At the G0W0 from r²SCAN level, Sc2Si2O7 [P43212] (gap: G0W0) shows a calculated smallest direct gap from G₀W₀, neglecting the electron–hole interaction of 7.87 eV. At the G0W0 from r²SCAN level, KTlMoO4 [No. 12] (gap: G0W0) shows a calculated smallest direct gap from G₀W₀, neglecting the electron–hole interaction of 5.96 eV.